{"formula": "InScN2", "sg": "P-4m2", "xc": "MS2", "reciprocal of the direction-averaged inverse hole effective mass [m_0]": 1.125}
{"formula": "3R-AgInO₂", "case": "under 4 GPa pressure", "xc": "GGA-PBEsol", "Voigt–Reuss–Hill shear modulus [GPa]": 28.47, "Hill-averaged Young's modulus [GPa]": 80.10, "elastic modulus C11 [GPa]": 191.0, "elastic modulus C12 [GPa]": 87.72, "elastic modulus C13 [GPa]": 108.0}
{"formula": "TiW₂Al", "sg": "P4/mmm", "xc": "AM05", "calculated band gap [eV]": 0.00}
{"formula": "zinc-blende AlP", "sg": "F4̄3m", "xc": "GGA-PBE", "electron band mass [m_0]": 0.32}
{"formula": "AuSb2", "sg": "Pa-3", "case": "at 4 GPa", "xc": "DFT-LDA", "electronic density of states near the Fermi level (within about 0.4 eV) [states/eV per atom]": 0.386}
{"formula": "In₃BSb₄", "sg": "P4̄3m", "xc": "DFT-LDA", "remark": "without LO-TO splitting", "highest phonon wavenumber at q = 0 (without LO–TO splitting) [1/cm]": 451}
{"formula": "sphalerite (ZnS)", "case": "under biaxial strain of -1.2% in the (001) plane", "xc": "GGA-PBEsol", "crystallographic density Dx [g/cm^3]": 4.266, "average nearest-neighbor distance [angstrom]": 2.310, "shortest S nearest-neighbour distance [angstrom]": 2.310, "longest S–neighbour distance in the first coordination sphere [angstrom]": 2.310, "experiment": "unstrained ZnS (sphalerite, F-43m): density = 4 g/cm³ (natural, 1.18 wt% Fe)"}
{"formula": "ordered AgBr₀.₇₅Cl₀.₂₅", "sg": "Pm3̄m", "xc": "optB88-vdW", "V/N [Å^3/atom]": 24.3}